{"compound": "hydroxylated bixbyite In2O3(111), with 3.4 bridging OH per nm²", "system": "W atom (in F5W; bonded to 5 F, and to O of the surface) of the adsorbed product of the step O-H* + WF6 → O-WF5* + HF, coverage 0.56 per nm²", "method": "r2SCAN+rVV10", "remark": "the product may have lower forms", "smallest bond length d(W–F) [Å]": 1.84, "maximum W–F bond length [Å]": 1.93, "W–O bond length to the surface [Å]": 1.75, "height above the topmost non-hydrogen atom of the adsorbate-free surface [Å]": 1.8}